DFT results

| crystal | space group | case | method | work function [eV] | experiment |
|---|---|---|---|---|---|
| Ru₂B₃(101̄0) surface | P6₃/mmc | 5.0 Å thick | PBEsol | 5.2 | - |
| SbTaS₄ | - | free-standing 2D crystal | PBE | 5.5 | - |
| TaAsP(100) surface | C2/m | 15.9 Å thick | PBEsol | 4.8 | - |
| FeCo₄(001) surface | Immm | 6.3 Å thick | vdW-DF-cx | 4.1 | - |
| layered LiCoO2 | R-3m | (11-20) surface, 4.3 Å film | PBEsol | 4.5 | LiCoO2 (R-3m): work function 4.36 eV (p-type) |
| dinickel boride(100) surface | I4/mcm | 9.9 Å thick | PBEsol | 4.2 | - |
| TaSnSe₄ | P2/m | free-standing 2D crystal, 1L | LDA | 5.6 | - |
| CaGe2 | P-3m1 | (11-20) surface, 10.1 Å film | rev-vdW-DF2 | 4.3 | - |
| orthorhombic Ag₃Sn(100) surface | - | 7.3 Å thick | PBE | 4.3 | - |
| copper monoxide(101) surface | P4₂/mmc | 7.6 Å thick | PBEsol | 5.4 | CuO (C2/c): work function 5.34 eV (photoelectric threshold of semiconductor, surface possibly not fully clean) |
| millerite (NiS) | R3m | (11-20) surface, 14.1 Å film | r²SCAN | 5.3 | - |
| GeSiCSn(112̄0) surface | P3m1 | 5.6 Å thick | PBEsol | 5.0 | - |